DFT results

TcNb (No. 221) / DFT-r2SCAN / phonon-limited resistivity at 300 K along the best direction in r2SCAN: 4.25 μΩ cm / ratio of the highest to the lowest resistivity by direction in r2SCAN: 1 / phonon-limited resistivity at 77 K by Ziman's formula: 0.45 μΩ cm / rise of the phonon-limited resistivity with temperature at 300 K in r2SCAN: 0.38 % per K / Drude lifetime of the electrons at 300 K in r2SCAN: 32.3 fs / plasma energy in r2SCAN: 5.97 eV